crystal & symmetry & theory & remark & energy of mixing from Li2TaNbS6 and Na2TaNbS6 in the R3 structure [meV/atom] \\
\hline
rhombohedral NaLiTaNbS$_6$ & R3 & PET-OMat-S (machine-learned potential) & doubtful: the cell and its end members may not have kept one structure & 9.286 \\